Calculated properties

1. SnZn26O27 (F-43m, no. 216), temperature: 300, carriers: electrons, doping: 19: r2SCAN's bands with HSE06's correction to the gap (without spin-orbit coupling) calculated band gap of the band structure used 1.11 eV